formula & space group & system & method & remark & result \\
\hline
TiAl3 & I4/mmm & Hf migration by the vacancy mechanism, on Al's site, paired with a vacancy of Al, rich limits set by the pure elements or spontaneous vacancies, ignoring other compounds & optB86b-vdW on r2SCAN geometries & the same calculation in r2SCAN missed its lab check; an upper bound; diffusion in real samples may be far faster & activation energy for diffusion including vacancy formation in the titanium-rich limit 2.83 eV; activation energy for diffusion including vacancy formation in the aluminum-rich limit 3.37 eV \\
WSi₂ & I4/mmm & W vacancy diffusion, self-diffusion, rich conditions limited only by precipitation of the pure elements or spontaneous vacancies, not by secondary compounds & DFT-r2SCAN & this method missed its lab check; may not be converged with the cell's size; a structure wasn't relaxed in its final electronic state; diffusion in real samples may be far faster & activation energy for diffusion including vacancy formation in the tungsten-rich limit 10.44 eV; activation energy for diffusion including vacancy formation in the silicon-rich limit 9.51 eV \\